First-principles data

transition-state theory on optB88-vdW//r2SCAN+rVV10 gives the reaction Ru(C6H6)(chd) → C12H13Ru* + H* (by C-H scission; Ru(C6H6)(chd) = (benzene)(1,3-cyclohexadiene)ruthenium) on clean copper (111) surface (0.88 nm² cell, gas at 10 Pa) (remark: r2SCAN+rVV10 missed its lab check on sticking probabilities) an Arrhenius activation energy of the surface reaction starting from the adsorbed state at 250 °C of 0.85 eV, a common logarithm of the forward reaction rate coefficient (per second, from the adsorbed state) at 250 °C of 4.5, a base-10 logarithm of the reverse rate coefficient in s⁻¹ at 250 °C of 6.5 and a log10 of the reaction probability at 250 °C of -5.7.
transition-state theory on rev-vdW-DF2//r2SCAN+rVV10 gives the reaction Ru(tmm)(CO)3 → Ru(tmm)(CO)2* + CO (Ru(tmm)(CO)3 = tricarbonyl(trimethylenemethane)ruthenium) at a full inhibitor layer of butanethiol (bound by BuSH + F* → C4H9S* + HF; 4.2 per nm²), less one molecule per cell, on amorphous HfO<sub>2</sub> with 6.7 × 10¹⁴ F atoms/cm² (1.19 nm² cell, gas at 10 Pa) (remark: not checked against measurements; one patch of a glass that a learned potential made; the slab has a lower form; with estimated vibrations) an Arrhenius activation energy of the surface reaction starting from the adsorbed state at 250 °C of 1.86 eV, a common logarithm of the forward reaction rate coefficient (per second, from the adsorbed state) at 250 °C of -5.3, a base-10 logarithm of the reverse rate coefficient in s⁻¹ at 250 °C of 11.3 and a log10 of the reaction probability at 250 °C of -17.8.
transition-state theory on optB88-vdW//r2SCAN+rVV10 predicts that the reaction Ru(acac)3 → Ru(acac)2* + acac* (Ru(acac)3 = tris(acetylacetonato)ruthenium) on clean tungsten (110) surface (1.48 nm² cell, gas at 10 Pa) (remark: r2SCAN+rVV10 missed its lab check on sticking probabilities; a higher saddle may lie on the way; a lower path may exist; a structure isn't fully relaxed; crowded by its periodic images; the adsorbed molecule has a nearly broken bond) has an Arrhenius activation energy of the surface reaction starting from the adsorbed state at 250 °C of 1.26 eV, a common logarithm of the forward reaction rate coefficient (per second, from the adsorbed state) at 250 °C of 2.8 and a log₁₀ of the forward reaction rate per surface site (s⁻¹) at 250 °C, back reaction ignored of 2.8.
transition-state theory on HSE06-D3(BJ)//r2SCAN+rVV10 predicts that the reaction [C6H5O3P]H* + Ru(EtCp)2 → [C6H5O3P]Ru(EtCp)* + EtCpH (Ru(EtCp)2 = bis(ethylcyclopentadienyl)ruthenium) at a full inhibitor layer of phenylphosphonic acid (bound by PhPO3H2 + OH* → PC6H6O3* + H2O; 3.4 per nm²) on non-crystalline SiO<sub>2</sub> with 4.1 surface OH groups per square nanometer (1.45 nm² cell, gas at 10 Pa) (remark: not checked against measurements; from a constrained structure, not a true saddle; one patch of a glass that a learned potential made; the slab has a lower form; with estimated vibrations) has an Arrhenius activation energy of the surface reaction starting from the adsorbed state at 250 °C of 2.57 eV, a common logarithm of the forward reaction rate coefficient (per second, from the adsorbed state) at 250 °C of -13.7, a base-10 logarithm of the reverse rate coefficient in s⁻¹ at 250 °C of 2.1 and a log10 of the reaction probability at 250 °C of -25.8.
transition-state theory on rev-vdW-DF2//r2SCAN+rVV10 predicts that the reaction RuCpEt(CO)2 → Ru(C5H5)Et(CO)* + CO* (RuCpEt(CO)2 = dicarbonyl(cyclopentadienyl)(ethyl)ruthenium) at a full inhibitor layer of aniline (bound by aniline → C6H6N* + ½ H2; 4.5 per nm²) on bare TiN(100) (1.78 nm² cell, gas at 10 Pa) (remark: not checked against measurements; from a constrained structure, not a true saddle; with estimated vibrations) has an Arrhenius activation energy of the surface reaction starting from the adsorbed state at 250 °C of 3.90 eV, a common logarithm of the forward reaction rate coefficient (per second, from the adsorbed state) at 250 °C of -25.6 and a log10 of the reaction probability at 250 °C of -40.7.
transition-state theory on rev-vdW-DF2//r2SCAN+rVV10 predicts that the reaction CoCp2 → C10H9Co* + H* (by C-H scission; CoCp2 = bis(cyclopentadienyl)cobalt) at a full inhibitor layer of aniline (bound by aniline → C6H6N* + ½ H2; 1.9 per nm²) on clean ruthenium (0001) surface (1.57 nm² cell, gas at 10 Pa) (remark: not checked against measurements; with estimated vibrations) has an Arrhenius activation energy of the surface reaction starting from the adsorbed state at 250 °C of 0.08 eV, a common logarithm of the forward reaction rate coefficient (per second, from the adsorbed state) at 250 °C of 10.9, a base-10 logarithm of the reverse rate coefficient in s⁻¹ at 250 °C of 6.4 and a log10 of the reaction probability at 250 °C of 0.0.
transition-state theory on HSE06-D3(BJ)//r2SCAN+rVV10 gives the reaction Ru(dmbd)(CO)3 → Ru(dmbd)(CO)2* + CO (Ru(dmbd)(CO)3 = tricarbonyl(2,3-dimethylbutadiene)ruthenium) on amorphous Si<sub>3</sub>N<sub>4</sub> with 4.3 × 10¹⁴ F/cm² and 4.3 × 10¹⁴ NH/cm² (1.16 nm² cell, gas at 10 Pa) (remark: r2SCAN+rVV10 missed its lab check on sticking probabilities; a higher saddle may lie on the way; an unconfirmed saddle; an upper limit; its edge-sharing tetrahedra may be unusually reactive; one patch of a glass that a learned potential made; the slab has a lower form) an Arrhenius activation energy of the surface reaction starting from the adsorbed state at 250 °C of 1.75 eV, a common logarithm of the forward reaction rate coefficient (per second, from the adsorbed state) at 250 °C of -3.5 and a log10 of the reaction probability at 250 °C of -13.8.